DFT results

With TASK, we obtain for an As dangling bond (backed by two Ga and one In) with added Cl near the interface of Al2O3 on In0.5Ga0.5As(110) (1.0 Å into the In0.5Ga0.5As from interface 2, the lower (110) face of In0.5Ga0.5As against Al2O3) (remark: one site in one model; a lower structure may be missing; the passivant also bonds to other atoms; the passivant doesn't stay bonded at the defect; the defect moves or rebonds away from this site; a nearby site is lower; a lower state of another sort isn't counted; the same calculation in HSE06 missed its lab check) a transition level above valence band of In0.5Ga0.5As (0/-2) of 0.83 eV.